Simulation summary

[SevenNet-l3i5 (machine-learned potential)] Ru3Co3Ni2Al4 (P2/m) (remark: without LO-TO splitting): ω_max(Γ) = 374 cm-1